Co4P4Se3S (#146), (11-20)-plane biaxial strain: +1% by r2SCAN => strain-induced change in total energy 2.866 meV/atom, mean biaxial stress (tension positive) 3.320 GPa
In2GaTeSe2 (Cm), -2% uniaxial strain along [100] by r2SCAN+D3(BJ) => strain-induced change in total energy 2.441 meV/atom, uniaxial stress (tension positive) -1.280 GPa
YAsTe (Pnma), +4.5% shear strain between [001] and [100] by PET-OMAD-S (machine-learned potential) (remark: doubtful: the cells may differ in a second way, such as a distortion that only some of them made, so their differences needn't come from the stated change) => strain-induced change in total energy 3.128 meV/atom, shear stress τ 1.440 GPa
HgCuAgGeSe4 (#40), uniaxial strain ∥ [100]: -2.4% by CHGNet 0.3.0 (machine-learned potential) => strain-induced change in total energy 0.390 meV/atom, uniaxial stress (tension positive) -0.176 GPa
MoTa4Zr (#38), (010)-plane biaxial strain: +1.5% by CHGNet 0.3.0 (machine-learned potential) => strain-induced change in total energy 2.871 meV/atom, mean biaxial stress (tension positive) 1.667 GPa
KSbI4 (#12), under biaxial strain of +1.5% in the (100) plane, other dimensions fixed by rev-vdW-DF2 => strain-induced change in total energy 1.586 meV/atom, mean biaxial stress (tension positive) 0.395 GPa
AlGaAu2Y (#129), (001)-plane biaxial strain: +0.8% by PET-MAD-S 1.6 (machine-learned potential) => strain-induced change in total energy 0.803 meV/atom, mean biaxial stress (tension positive) 0.837 GPa
AlTiO3 (#148), under biaxial strain of +1.5% in the (0001) plane, other dimensions fixed by r2SCAN (remark: doubtful) => strain-induced change in total energy 6.985 meV/atom
Ga4In3P6As (#160), (0001)-plane biaxial strain: +3% by PET-OMAD-S (machine-learned potential) => strain-induced change in total energy 17.35 meV/atom, mean biaxial stress (tension positive) 3.937 GPa
Al3Cu6Eu2Ba (#12), under biaxial strain of +3.6% in the (010) plane, other dimensions fixed by PET-OMat-S (machine-learned potential) => strain-induced change in total energy 18.76 meV/atom, mean biaxial stress (tension positive) 3.593 GPa
GaInTa4 (#12), (001)-plane biaxial strain: +1% by CHGNet 0.3.0 (machine-learned potential) (remark: doubtful: it relaxed to a cell whose proportions differ from the given one's by over 8%) => strain-induced change in total energy 1.010 meV/atom, mean biaxial stress (tension positive) 0.871 GPa
Zn3Cd2S2Te3 (#160), (0001)-plane biaxial strain: -1% by PBEsol => strain-induced change in total energy 1.809 meV/atom, mean biaxial stress (tension positive) -0.966 GPa
antifluorite Mg2Ge (Fm-3m), +2% uniaxial strain along [001] by PBEsol+D3(BJ) => strain-induced change in total energy 2.572 meV/atom, uniaxial stress (tension positive) 2.143 GPa
antimonyl bromide (#129), (001)-plane biaxial strain: +3% by PET-OMAD-S+D3(BJ) (machine-learned potential) (remark: doubtful: it relaxed to a cell whose proportions differ from the given one's by over 8%) => strain-induced change in total energy 15.45 meV/atom, mean biaxial stress (tension positive) 4.370 GPa
GeSiC (#119), (001)-plane biaxial strain: -1.5% by MACE-MPA-0 (machine-learned potential) (remark: doubtful: it relaxed to a cell whose proportions differ from the given one's by over 8%) => strain-induced change in total energy 3.335 meV/atom, mean biaxial stress (tension positive) -2.599 GPa
Cd4ZnS4Se (#1), uniaxial strain ∥ [010]: -0.5% by PBEsol => strain-induced change in total energy 0.147 meV/atom, uniaxial stress (tension positive) -0.275 GPa
Co3FeB4 (#6), uniaxial strain ∥ [010]: -2.25% by PET-OMat-S (machine-learned potential) => strain-induced change in total energy 3.531 meV/atom, uniaxial stress (tension positive) -6.331 GPa
BiCuBaS3 (#11), uniaxial strain ∥ [010]: -0.75% by PBEsol => strain-induced change in total energy 0.406 meV/atom, uniaxial stress (tension positive) -0.649 GPa
CuNiRu (#44), uniaxial strain ∥ [010]: +2.4% by PET-OMAD-S (machine-learned potential) => strain-induced change in total energy 2.758 meV/atom, uniaxial stress (tension positive) 3.157 GPa
Li2Si3O7 (Pbcm), +1.6% uniaxial strain along [100], other dimensions held by PET-OMat-S (machine-learned potential) => strain-induced change in total energy 1.033 meV/atom, uniaxial stress (tension positive) 1.656 GPa
hexagonal Ge2Sb2Te5 (P-3m1), +4.5% shear strain between [1-100] and [0001] by rev-vdW-DF2 => strain-induced change in total energy 4.976 meV/atom, shear stress τ 0.925 GPa
Bi2ZnBa2 (#72), uniaxial strain ∥ [010]: -2.4% by PBEsol => strain-induced change in total energy 4.755 meV/atom, uniaxial stress (tension positive) -1.735 GPa
Pd2Cr (#11), (001)-plane biaxial strain: +2.4% by PET-OMat-S (machine-learned potential) => strain-induced change in total energy 7.390 meV/atom, mean biaxial stress (tension positive) 2.932 GPa
FeNi4Zn3 (P4/mmm), -1% biaxial strain in the (001) plane by PBEsol => strain-induced change in total energy 0.952 meV/atom, mean biaxial stress (tension positive) -1.405 GPa